Ba$_3$SnO (#74) was studied in DFT (PBE), where its E$_f$ equals -1.43 eV atom⁻¹.
Ra2CdWO6 (P-3m1) was studied in r2SCANh, where its E$_f$ equals -2.36 eV atom⁻¹.
Within r2SCAN meta-GGA, MnRhCuSb (#216) is found to have an E$_f$ of -0.20 eV atom⁻¹.
Within r2SCAN+rVV10, CsCu2VS4 (Pma2) is found to have an E$_f$ of -0.97 eV atom⁻¹.
SbAsTe2Se (R3m) was studied in r2SCAN+D4, where its E$_f$ equals -0.11 eV atom⁻¹.
AgCl3 (P-3m1) was studied in DFT (PBE), where its E$_f$ equals -0.24 eV atom⁻¹.
Na$_2$PtH$_4$ (#139) was studied in DFT (PBE), where its E$_f$ equals -0.37 eV atom⁻¹.
LaCu$_5$Si$_3$ (#63) was studied in r2SCAN meta-GGA, where its E$_f$ equals -0.35 eV atom⁻¹.